formula  symmetry  theory  net magnetic moment μ [μB/atom]
UPt2Si2  P4/nmm  OFR2  0.43